Computed values

Within LAK ΔSCF on r2SCAN geometries, a Zn atom (with a share of the trapped electrons; neighbours O at 1.96, 2.02 and 2.05 Å; nearest metal Ga at 2.34 Å; 2.4 Å from the defect) at interstitial H (charge -1; as a hydroxyl; nearest metals Zn at 2.4 Å, Zn at 2.5 Å, Zn at 2.6 Å, In at 2.6 Å and Ga at 2.8 Å) in a-InGaZnO4 (remark: not checked against measurements; a learned potential made the glass; it may ionize in a larger cell; metals trap two of the electrons, and in HSE06 such forms are almost never as stable as charge +1; without the cell's charged background, about 0.2 eV higher per unit of positive charge) is found to have a Zn 2p core-level shift (CLS) from the mean Zn binding energy in the pristine film of -0.43 eV.
A Cl atom (in Cl3H2HfO2Y; bonded to Hf; accepting an H bond from O; one of 3 alike) of the adsorbed product of the step Y-O-H* + HfCl4 → Y-O-HfCl3* + HCl (earlier: YCp3 binds at O-H and loses Cp as CpH, then H2O replaces the grafted group's Cp with OH, releasing CpH (twice)) on α-cristobalite SiO2(101) with 4.9 single silanols per nm² (coverage 0.61 per nm²) was studied in r2SCAN on r2SCAN+rVV10 geometries (remark: one OH had gained or lost an atom beforehand, which the equation doesn't show; the product may have lower forms), where its Bader effective charge of chlorine in the ground state equals -0.64 e, its Cl Bader charge (core-hole state, incl. hole charge) equals 0.10 e, its Bader electrons gained by the adsorbate upon core-hole creation (overestimates the charge transfer) equals 0.08 and its full span of initial-state Cl 2p3/2 XPS shifts within the set of like atoms (highest − lowest) equals 0.44 eV.